Calculated properties

According to rVV10, a two-dimensional structure of trigonal SbSeCl in P3m1 (3L) has a cleavage energy of 0.4 J m⁻².
According to hybrid DFT (HSE06), a neutral Mn vacancy (V_Mn) in hexagonal PdMnP in P-62m (vs. pure elements, 27 atoms/cell) (remark: doubtful: it includes the strain energy of another functional's geometry) has an energy of formation of 0.0 eV.
At the r2SCAN+SOC level, the (001) face of orthorhombic ZnCuPd3 in Cmcm (8.1 Å thin film) shows a density of states N(E) averaged over approximately EF ± 0.2 eV of 0.395 states/eV per atom.
At the DFT (r2SCAN) level, a Ge-for-Ga substitution (Ge_Ga) (site 2 of 3) in orthorhombic Ga5U3 in Cmmm (doped with 20% germanium) shows a density of states N(E) averaged over approximately EF ± 0.4 eV of 1.397 states/eV per atom.
At the r2SCAN+D3(BJ) level, a neutral Se vacancy (V_Se) (site 1 of 3) in triclinic Sn3TiS5Se3 in P1 (vs. pure elements, 24 atoms/cell) shows an energy of formation of 1.4 eV.
At the DFT (PBEsol) level, the (110) face of tetragonal Au2PtMg3 in P4/mmm (9.0 Å thin film) shows a work function Φ of 4.1 eV.
At the optPBE-vdW level, a neutral interstitial Ar atom (Ar_i) in hexagonal ThRaN2 in P63/mmc (vs. pure elements, 32 atoms/cell) (remark: doubtful: it includes the strain energy of another functional's geometry) shows an energy of formation of 6.1 eV.
According to SCAN, the (100) surface of MgAg2SiTe4 in I-42m (15.7 Å film) has a VBM depth below vacuum of 5.7 eV.
At the DFT (PBEsol) level, the (11-20) surface of IrCo2AgAl4 in R-3m (8.4 Å film) shows a surface energy σ of 1.7 J m⁻².
According to MS-B86bl, the (100) face of tetragonal FeCa4O5 in I4/m (14.7 Å thin film) has a maximum atom-resolved spin moment of 3.602 μB.
At the DFT (r2SCAN) level, a substitutional Co impurity (Co_Si) in BC8 silicon (substitution level 1/64) (remark: doubtful) shows a ΔE_sub of 1.0 eV.
At the hybrid DFT (HSE06) level, MoAsP in P1 shows a density of states N(E) averaged over approximately EF ± 0.4 eV of 0.129 states/eV per atom.
At the DFT (r2SCAN) level, the (010) face of monoclinic ZrY5N6 in C2/m (10.2 Å thin film) shows a surface energy σ of 2.2 J m⁻².
According to DFT (r2SCAN), a neutral Al vacancy (site 1 of 2) in MgLa12Al3 in P4/mmm (32-atom cell, from the pure elements) has an energy of formation of 2.6 eV.
At the DFT (PBEsol) level, the (110) face of AlCu2Mn Heusler alloy (6.2 Å thin film) shows a surface energy σ of 1.8 J m⁻².
At the DFT (r2SCAN) level, the (010) face of monoclinic SnMgPAs in Cc (8.5 Å thin film) shows a VBM depth below vacuum of 5.6 eV.
At the SOGGA level, a Sr-for-K substitution (Sr_K) (site 2 of 2) in monoclinic YLaK2O4 in P2/m (substitution level 1/8) shows a ΔE_sub of -0.1 eV.
According to DFT (r2SCAN), the (11-20) face of trigonal ZrAl2PbO6 in P-3m1 (6.9 Å thin film) has an electron affinity χ of 2.9 eV.
At the DFT (PBEsol) level, rhombohedral Cu2NiSr in R3m shows a bulk modulus B of 69 GPa.
At the hybrid DFT (HSE06) level, Ag substituting for Cu (site 1 of 2) in Cu3SbSe4 in I-42m (1 in 12) (remark: doubtful: it includes the strain energy of another functional's geometry) shows a ΔE_sub of 0.3 eV.
At the PET-OMat-S (machine-learned potential) level, the (10-10) face of rhombohedral Eu2PBr in R-3m (6.1 Å thin film) shows a surface energy σ of 0.6 J m⁻².
According to AM05, Mg3MoN4 in C2/m has a computed band-gap energy of 1.9 eV.
According to PBEsol+DMFT, the (100) face of orthorhombic FeLaSi2 in Cmcm (6.2 Å thin film) has a largest screened d-shell local moment in the paramagnetic phase of 1.590 μB, a maximum short-time (τ = 0) d-shell moment of 2.218 μB and a mass enhancement m*/m of 2.749.
At the PBEsol+DMFT level, tetragonal GaCo4Mn3 in I4/mmm shows a largest screened d-shell local moment in the paramagnetic phase of 3.379 μB and a maximum short-time (τ = 0) d-shell moment of 3.572 μB.
At the GFN1-xTB (tight binding) level, a neutral native Nb interstitial (Nb_i) in orthorhombic MoW2NbS8 in Pmm2 (supercell size: 24 atoms) (remark: doubtful: the cells may differ in a second way, such as a distortion that only some of them made, so their differences needn't come from the stated change) shows a density of states N(E) averaged over approximately EF ± 0.4 eV of 0.384 states/eV per atom.
According to N12, the (101) surface of Fe4CoGa in P4/mmm (10.8 Å film) has a total magnetic moment per atom of 1.9 Bohr magnetons per atom.
According to DFT (r2SCAN), the (101) surface of Ti4RhPd in P4/mmm (11.6 Å film) has an average nearest-neighbor distance of 2.630 Å, a slab thickness between the outermost nuclei of 10.60 Å and a minimum atomic pair distance r_min of 2.462 Å.
At the hybrid DFT (HSE06) level, a neutral Ba vacancy (8-fold site) in Ba2SiS4 in P21/m (28-atom cell) (remark: doubtful: the moment doesn't fit the electron count, so bands are partly filled on this k-mesh) shows a computed widest gap in the density of states around EF of 3.583 eV, a computed energy gap between occupied and unoccupied states of 0.000 eV, a cell spin magnetic moment of 1 μB and a maximum atom-resolved spin moment of 0.224 μB.
At the DFT (PBEsol) level, a neutral Sc antisite on the Pt site (Sc_Pt) (site 2 of 3) in tetragonal Ga3Pt4ScLa2 in P-4m2 (vs. pure elements, 30 atoms/cell) shows an energy of formation of 0.7 eV.
According to MACE-MPA-0 (machine-learned potential), monoclinic Cu2Ag3Co in C2/m has a bulk modulus B of 107 GPa.
According to hybrid DFT (HSE06), the (110) face of rock-salt gallium nitride in Fm-3m (10.5 Å thin film) has an electron affinity χ of 4.4 eV. In experiments on GaN (P63mc), the electron affinity is 4.1 eV (n-type).
According to PET-OMAD-S (machine-learned potential), trigonal Rh2RuZr3 in P-3m1 has a bulk modulus B of 173 GPa.